First-principles data

Crystal; Symmetry; Case; Functional; Remark; Result
diamond cubic Si; Fd-3m; interstitial H next to interstitial O, charge 0, spin 1/2, about Cs symmetry, nucleus: H with 2 Si at 1.56 to 1.72 Å, part of the defect, 1.72 Å from the atom with the most spin; HSE06; "this charge is never the stable one; probably depends on the cell's size"; "smallest-magnitude principal value of the ¹H hyperfine tensor -10.1 MHz; ¹H hyperfine parameter A2 (principal values ordered by magnitude) -35.3 MHz; ¹H A-tensor principal component of greatest magnitude -36.1 MHz"
amorphous InGaZnO4; -; "O atom (bonded to 2 In and 2 Ga; 2.79 Å from the defect) at an O vacancy holding one H (charge -1; as H on metal; the missing O was bonded to 1 In, 1 Ga and 1 Zn; nearest metals Ga at 1.8 Å, Zn at 2.1 Å, In at 2.6 Å, Zn at 2.7 Å and Zn at 3.3 Å)"; r²SCAN; "not checked against measurements; a learned potential made the glass; it may ionize in a larger cell; metals trap two of the electrons, and in HSE06 such forms are almost never as stable as charge +1; includes a lasting rearrangement of the glass; without the cell's charged background, about 0.2 eV higher per unit of positive charge; with the core hole its sign may differ"; "O 1s BE shift (initial state only) vs. mean O BE of the defect-free film -0.09 eV; change in the atom's initial-state O 1s binding energy on introducing the defect 0.01 eV"
one additional F atom incorporated in an amorphous Ti35Al15N50 matrix; -; in one cell, at the most stable site, with nearby atoms Al 1.84, Ti 2.15, Ti 2.35, Ti 2.47 Å away, without zero-point energy; r²SCAN; "not checked against measurements; a learned potential made the glass"; energy change per atom on dissolving from F2 gas into the most stable site -5.12 eV
gaseous BrCN; -; name: cyanogen bromide; ωB97X-D3(BJ); -; zero-point vibrational energy (ZPVE) 0.231 eV
Sb adatom on free-standing 1H-WSe2 monolayer with a WSe_3 vacancy cut from the upper face, one W removed with three of its Se neighbours; -; -; RPBE on r²SCAN+rVV10 geometries; the same calculation in r2SCAN+rVV10 missed its lab check; "E_sheet + E_free atom − E_sheet+atom at the most stable site 1.88 eV; transition-state energy for penetration relative to the free atom -0.87 eV; relative energy of the deepest site (zero: adatom on pristine sheet) -1.96 eV; saddle-point energy for permeation through the sheet, relative to an adatom on the pristine sheet -0.95 eV"
unsupported (210) nanosheet comprising 8 cationic layers of antipolar Pbca-HfO2; -; indices defined for lattice constants 10.0, 5.2, 5.0 Å, nothing adsorbed; r²SCAN+rVV10; not checked against measurements; "cation layer 1 effective coordination number (layers numbered from the surface, mean of top and bottom) 5.3; cation layer 2 effective coordination number (layers numbered from the surface, mean of top and bottom) 6.7; cation layer 3 effective coordination number (layers numbered from the surface, mean of top and bottom) 6.9; cation layer 4 effective coordination number (layers numbered from the surface, mean of top and bottom) 6.9"
the reaction Ru(Me-amd)* → Ru* + Me-amd* on Ru(10-11); -; Me-amd: N,N'-dimethylacetamidinate; rev-vdW-DF2; this method missed its lab check; activation energy from the adsorbed reactant 0.44 eV
β-Si3N4(0001) with 6.0 OH and 6.0 NH per nm²; -; "reaction N-H* + Hf(NMe2)4 → N-Hf(NMe2)3* + HNMe2 (Hf(NMe2)4 = tetrakis(dimethylamido)hafnium) at a full inhibitor layer of bis(dimethylamino)dimethylsilane (bound by SiMe2(NMe2)2 + H* → SiC4H12N* + C2H7N; 2.0 per nm²), less one molecule per cell,, 1.50 nm² cell, gas at 10 Pa"; transition-state theory on HSE06-D3(BJ)//r²SCAN+rVV10; "not checked against measurements; an unconfirmed saddle; other bonds change too; the slab has a lower form; with estimated vibrations"; "log10(net TOF / s⁻¹) at 150 °C, without competing reactions -12.6; log10(net TOF / s⁻¹) at 250 °C, without competing reactions -10.8; log10(net TOF / s⁻¹) at 350 °C, without competing reactions -9.5"
zincblende aluminum monophosphide; -; B-on-Al substitution, 1 × 10²⁰ neutral defects per cubic centimeter; PBEsol (partly with r²SCAN force constants) + T-matrix and Boltzmann transport; the same calculation in r2SCAN missed its lab check; "average mass-only phonon-defect scattering rate at 1 THz 0.015 ns⁻¹; average mass-only phonon-defect scattering rate at 1.5 THz 0.080 ns⁻¹; average mass-only phonon-defect scattering rate at 2 THz 0.29 ns⁻¹; average mass-only phonon-defect scattering rate at 3 THz 2.5 ns⁻¹; average mass-only phonon-defect scattering rate at 4 THz 13 ns⁻¹; average mass-only phonon-defect scattering rate at 6 THz 47 ns⁻¹"
one Cu-for-Si substitution 0.4 Å deep in NbSi2(10-12) with Si termination; -; -; rev-vdW-DF2; this method missed its lab check on pure metals; "Cu_Si defect formation energy with chemical potentials from solid Cu and solid Si 1.30 eV; energy of segregation from the corresponding site 4.1 Å deep to this site (negative if favorable) -0.19 eV"
amorphous phase of In-Ga-Zn-O with 2:1:1 cation stoichiometry; -; O atom (of those within 4 Å) whose 1s level changes most at interstitial H (charge -1); HSE06 on r²SCAN geometries; "such values missed their lab check; a learned potential made the glass; some sites include a lasting rearrangement of the glass; most sites probably have a lower form"; "¹⁷O C_Q magnitude (mean of 27 sites) 3.84 MHz; smallest absolute ¹⁷O NQCC (C_Q) of 27 oxygen sites 1.39 MHz; largest absolute ¹⁷O quadrupole coupling constant C_Q among 27 sites 5.76 MHz; standard deviation (1σ) of the magnitude of the ¹⁷O quadrupolar coupling constant C_Q over 27 sites 1.33 MHz; size of the quadrupole coupling C_Q of ¹⁷O (mean over the 3 sites where it's bonded to 2 In, 1 Ga and 1 Zn) 2.18 MHz; 5-site mean of the magnitude of C_Q = eQV_zz/h for O-17 bound to 2 In and 1 Zn 4.68 MHz"
amorphous phase of In-Ga-Zn-O with 1:1:4 cation stoichiometry; -; "Ga atom (bonded to 4 O; 3.51 Å from the defect) at an O vacancy (charge 0; the missing O was bonded to 4 Zn; nearest metals Zn at 1.7 Å, Zn at 1.8 Å, Zn at 2.0 Å, Zn at 2.1 Å and Zn at 2.8 Å)"; r²SCAN; "such values missed their lab check; a learned potential made the glass"; "gallium-71 quadrupolar coupling C_Q 17.0 MHz; electric-field-gradient (EFG) asymmetry η 0.70"
D022 TaNi3; I4/mmm; r2SCAN structure; r²SCAN + Boltzmann transport with a constant relaxation time; this method missed its lab check on Hall coefficients for a constant mean free path; "ordinary Hall coefficient R0 at 295 K in a weak field parallel to a (negative for electron-like carriers) 1.58 ×10⁻¹⁰ m³/C; low-field ordinary Hall coefficient RH at 295 K for B ∥ c 3.17 ×10⁻¹⁰ m³/C; direction-averaged initial slope dρ_H/dB of the ordinary Hall resistivity at 295 K (negative if electron-like) 2.11 ×10⁻¹⁰ m³/C"
(Li, Ti)-codoped w-AlN with Li on 2.08% and Ti on 4.17% of cation sites; -; fully relaxed, single Al45Ti2LiN48 SQS; r²SCAN+rVV10; this method missed its lab check; "electronic dielectric constant in the basal plane 4.38; high-frequency dielectric constant parallel to the c axis 4.62"
isolated V⁰–Au⁰ atom pair; -; best candidate found for the electronic ground state; scalar-relativistic r²SCAN; -; "highest occupied molecular orbital energy at a separation of 1.3 Å -4.03 eV; highest occupied molecular orbital energy at a separation of 1.4 Å -3.66 eV; highest occupied molecular orbital energy at a separation of 1.5 Å -3.25 eV; highest occupied molecular orbital energy at a separation of 1.6 Å -3.37 eV; highest occupied molecular orbital energy at a separation of 1.8 Å -3.80 eV; highest occupied molecular orbital energy at a separation of 2 Å -3.88 eV"
bare Cu(111) slab; -; "reaction AlMe2(OiPr) → AlMe(OiPr)* + Me* (AlMe2(OiPr) = isopropoxodimethylaluminium) at a full inhibitor layer of acetylacetone (enol) (bound by Hacac → C5H7O2* + ½ H2; 2.7 per nm²), less one molecule per cell,, 1.48 nm² slab cell, gas phase at 10 Pa"; transition-state theory on r²SCAN+rVV10; "not checked against measurements; a lower path may exist; from a constrained structure, not a true saddle; the inhibitors move aside, over an unknown barrier; with estimated vibrations"; "Arrhenius activation energy referenced to the adsorbed state at 250 °C 0.82 eV; log10 of the attempt frequency for reaction from the adsorbed state in s⁻¹ at 250 °C 13.1; log k (base 10, k in s⁻¹) for the surface reaction from the adsorbed state at 250 °C 5.2; lg(k_rev/s⁻¹), T = 250 °C 10.8; log10 of the one-way (forward) rate per site in s⁻¹ at 250 °C, with no reverse reaction 4.3"
4H-carborundum; -; silicon–carbon divacancy, 4H polytype, charge 0, spin 1, on the hexagonal site of Si and the quasi-cubic site of C, about Cs symmetry, nucleus: Si with 4 C at 1.83 to 1.90 Å, 1.83 Å from the atom with the most spin; HSE06; "the ground state is unsure; the isotropic part lacks core polarization"; "eigenvalue of A(²⁹Si) closest to zero 10.2 MHz; intermediate-magnitude principal value of the ²⁹Si hyperfine tensor 11.3 MHz; silicon-29 hyperfine interaction along the principal axis of strongest coupling 12.3 MHz"
gas-phase ion-pair formation e⁻ + SiMe2(NMe2)2 → SiMe2(NMe2)⁺ + NMe2⁻ + e⁻; -; -; B2GP-PLYP-D3(BJ)//ωB97X-D3(BJ); not checked against measurements; Eth (thermochemical, 0 K) 8.98 eV
H loss from adsorbed SiH2Cl2 to give SiHCl2* and H* on the Co/Si termination of CoSi(100) after preadsorption of 8.5 Cl atoms nm⁻²; -; cell cross-section 1.17 nm^2; rev-vdW-DF2; "this method missed its lab check on clean surfaces' barriers; the surface itself rearranges; the layer rearranges into a higher form than its reference, and a lower one may exist; the products may have a lower form, or attract; getting through the layer probably has a higher barrier; the top lies below the separated reactants or products"; reverse reaction barrier with respect to separately adsorbed products -0.19 eV
Mo(110) slab, initially bare, with F surface coverage of 1.2 atoms per square nanometre; -; 0.84 nm^2 surface supercell; RPBE//r²SCAN+rVV10; r2SCAN+rVV10 missed its lab check on level shifts; "work function Φ 4.40 eV; ΔΦ relative to the unmodified surface 0.02 eV"
amorphous phase of In-Ga-Zn-O with 5:1:3 cation stoichiometry; -; "O atom (bonded to 2 In and 1 Ga; 3.15 Å from the defect) at an O vacancy holding two H (charge +2; as one H on metal and a hydroxyl; the missing O was bonded to 3 In and 1 Zn; nearest metals In at 2.1 Å, In at 2.1 Å, In at 2.6 Å, Zn at 2.7 Å and In at 3.6 Å)"; r²SCAN; "not checked against measurements; a learned potential made the glass; includes a lasting rearrangement of the glass; without the cell's charged background, about 0.2 eV higher per unit of positive charge; with the core hole its sign may differ"; "O 1s BE shift (initial state only) vs. mean O BE of the defect-free film -0.18 eV; change in the atom's initial-state O 1s binding energy on introducing the defect 0.15 eV"
AlCl3 adsorbed on TiN(111) with F occupying all sites of the next N layer; -; non-dissociative adsorption, θ = 1.08 nm⁻²; r²SCAN+rVV10; "an idealized termination; at best metastable, as a reacted form is lower in r2SCAN+rVV10"; "shortest bond length between an Al atom of the adsorbate and an F atom of the surface 1.94 Å; largest Δr(Al–Cl) upon adsorption 0.030 Å"
gaseous Ge(hmds); -; name: (bis(trimethylsilyl)amido)germanium; ωB97X-D3(BJ); -; zero-point vibrational energy (ZPVE) 6.278 eV
an isolated pair of neutral Se and Ta atoms; -; lowest electronic state found, spin-unrestricted; scalar-relativistic CCSD(T); unlike r2SCAN's; net number of unpaired electrons at 1.4 Å 1